Computed values

| Crystal | Method | C-F distance in the transition state (breaking bond) [Å] | Magnitude of the transition state's imaginary frequency (rigid slab) [cm-1] | Net Bader charge on the adsorbate in the transition state [e] | Zero-point correction to the forward barrier [eV] |
|---|---|---|---|---|---|
| *CF₂C(O)O → *CFC(O)O + *F over Ir(100) | rev-vdW-DF2 | 1.77 | 266 | -0.85 | -0.04 |